* delafossite copper indium oxide, sheared by +1.2% between the [0001] and [1-100] axes: GGA-PBEsol strain energy Es 0.110 meV/atom, shear stress component 0.215 GPa
* Al5As2P3 [R3m], +1.5% biaxial strain in the (0001) plane, other dimensions held: PET-MAD-S 1.6+D3(BJ) (machine-learned potential) strain energy Es 5.538 meV/atom, mean biaxial stress (tension positive) 2.708 GPa
* 4H-metallic silver, -2.4% uniaxial deformation along [11-20]: GGA-PBEsol (remark: doubtful) strain energy Es 3.035 meV/atom
* Pt5Au [P4/mmm], -1.2% biaxial strain in the (001) plane: r²SCAN (remark: doubtful) strain energy Es 2.626 meV/atom
* Cs3KLi2P2 [#6], sheared by +1.12% between the [001] and [010] axes: AM05 strain energy Es 0.091 meV/atom, shear stress component 0.073 GPa
* CsKNaSb [P-3m1], -3% uniaxial strain along [11-20]: PET-OMat-S (machine-learned potential) strain energy Es 2.481 meV/atom, uniaxial tensile stress (negative in compression) -0.615 GPa
* Fe6AlGaSi4 [#139], -1.5% uniaxial deformation along [001]: PET-MAD-S 1.6 (machine-learned potential) strain energy Es 2.175 meV/atom, uniaxial tensile stress (negative in compression) -4.639 GPa
* Ga2TeS [P63mc], +2.4% biaxial strain in the (0001) plane: r2SCAN+D4 strain energy Es 9.416 meV/atom, mean biaxial stress (tension positive) 2.400 GPa
* tungsten triselenide (WSe3) [#204], -1% (001) biaxial strain: MACE-MPA-0 (machine-learned potential) strain energy Es 1.315 meV/atom, mean biaxial stress (tension positive) -1.067 GPa
* CsRbHCl [#160], (0001) biaxial strain, ε∥ = +1.6%, ε⊥ = 0: r²SCAN strain energy Es 1.409 meV/atom, mean biaxial stress (tension positive) 0.394 GPa
* CuPN2 [#122], -0.8% (110) biaxial strain: r²SCAN strain energy Es 1.644 meV/atom, mean biaxial stress (tension positive) -3.476 GPa
* Ba2IrO4 [#139], +1% (110) biaxial strain: PET-MAD-S 1.6 (machine-learned potential) strain energy Es 1.975 meV/atom, mean biaxial stress (tension positive) 1.958 GPa
* InSn [#123], +2% uniaxial deformation along [100]: DFT-LDA (remark: doubtful: the k-mesh, or the interpolation on it, may be too coarse) strain energy Es 2.674 meV/atom, uniaxial tensile stress (negative in compression) 1.498 GPa
* Zn3S2Te [#119], +3.6% (001) biaxial strain: PET-OMat-S (machine-learned potential) strain energy Es 13.55 meV/atom, mean biaxial stress (tension positive) 2.594 GPa
* Ca3GaO [Pm-3m], +1.6% biaxial strain in the (001) plane: HSEsol (remark: doubtful: the k-mesh, or the interpolation on it, may be too coarse) strain energy Es 4.272 meV/atom, mean biaxial stress (tension positive) 1.860 GPa
* CdMgZnSSe2 [#9], +1.5% uniaxial deformation along [010]: GGA-PBEsol strain energy Es 0.907 meV/atom, uniaxial tensile stress (negative in compression) 0.798 GPa
* SrMgSe2 [#166], +1% (0001) biaxial strain: DFT-LDA strain energy Es 1.467 meV/atom, mean biaxial stress (tension positive) 1.007 GPa
* fluorite-type cobalt disilicide, -1% (111) biaxial strain: GFN1-xTB (tight binding) strain energy Es 1.861 meV/atom, mean biaxial stress (tension positive) -2.295 GPa
* Al4P2AsSb [#160], +3% (0001) biaxial strain: r²SCAN strain energy Es 20.40 meV/atom, mean biaxial stress (tension positive) 4.508 GPa
* orthorhombic silicon(IV) sulfide, -0.75% uniaxial deformation along [010]: rev-vdW-DF2 strain energy Es 0.043 meV/atom, uniaxial tensile stress (negative in compression) -0.036 GPa
* wurtzite-derived Zn3MoN4, (001) biaxial strain, ε∥ = -3%, ε⊥ = 0: GGA-PBEsol (remark: doubtful: two programs disagree under PBEsol) strain energy Es 26.24 meV/atom
* In5Al2P4As3 [#160], +0.8% (0001) biaxial strain: PET-OMAD-S+D3(BJ) (machine-learned potential) strain energy Es 1.214 meV/atom, mean biaxial stress (tension positive) 1.030 GPa
* AgNCO [#63], -1% (100) biaxial strain: DFT-LDA (remark: doubtful: it relaxed to a cell whose proportions differ from the given one's by over 8%) strain energy Es 0.413 meV/atom, mean biaxial stress (tension positive) -0.461 GPa
* caesium nitrate (CsNO3) [#59], +1% (100) biaxial strain: r²SCAN strain energy Es 0.537 meV/atom, mean biaxial stress (tension positive) 0.480 GPa